Computed values

Al(C5H7O2)I2 adsorbed on Al-terminated NiAl(100), acac: acetylacetonate by rev-vdW-DF2 => longest C–O bond in the adsorbed species 1.51 Å, longest Al–I bond in the adsorbed species 2.94 Å